First-principles data

We ran r²SCAN on MgHfO3 (magnesium hafnium oxide) (R-3) and found that its formation energy is -3.5 eV/atom.
We ran HSE on SrLa2HfO6 (strontium lanthanum hafnium oxide) (R-3) and found that its bulk modulus is 101 GPa.
When C8H10N2O3 (Cc) (external pressure of 4 GPa) is calculated with DD-r2SCANH, the theoretical smallest direct gap is 4.509 eV.
When CoB (cobalt boride) (I41/amd) ((001) in-plane biaxial strain of +1%) is calculated with LDA, the theoretical band gap is 0.0 eV. As measured, unstrained CoB (Pnma) has a band gap of 0 eV (a metal, no gap).
We ran r²SCAN on La6CuPdAl6Si4 (P-62m) and found that its formation energy is -0.7 eV/atom.
We ran GGA-PBEsol on ordered W1.5Mo0.5CuAl5 (P4/mmm) ((001) in-plane biaxial strain of +1%, no out-of-plane cell relaxation) (remark: doubtful: the average over energy may be far from the value at the Fermi level itself, and can even change the other way) and found that its density of states within about 0.4 eV of the Fermi level is 0.190 states/eV per atom.
We ran r²SCAN on Ga3AlNSb3 (Pmm2) and found that its density is 5.508 g/cm³, its mean distance to the nearest neighbour is 2.417 Å, its lattice constant a is 3.940 Å, its lattice constant b is 4.156 Å, its lattice constant c is 11.33 Å and its mean distance from the Sb site to its 4 nearest neighbours is 2.605 Å.
We ran LAK on Ti2Ta2Nb2C3 (C2/m) (+1.5% biaxial strain in the (001) plane, other dimensions held) and found that its density of states within about 0.2 eV of the Fermi level is 0.441 states/eV per atom.
When BiTlSeTe (P-6m2) is calculated with HSE, the bulk modulus is 35 GPa.
When RbCuFeTe2 (rubidium copper iron telluride) (I-4m2) is calculated with r²SCAN (remark: not the ground state), the net magnetic moment is 0.8 μB/atom.
When LaBiO2Te (P21/m) is calculated with MACE-MPA-0 (machine-learned potential), the formation energy is -2.0 eV/atom.
When the Ni-Cu-Ag-In compound NiCu4Ag2In2 (C2/m) (fixed AuCu4Ag2In2 cell) is calculated with SOGGA, the density of states within about 0.2 eV of the Fermi level is 0.393 states/eV per atom.